Computed values

r2SCAN gives an extra N atom in amorphous Mo2C (mean over cells, at the most stable site) (remark: a most stable site has a host atom moved to another place, and a lower one may have been missed; a learned potential made the glass) a nearest-neighbour distance of N of 2.05 angstrom and a coordination number of N of 5.7.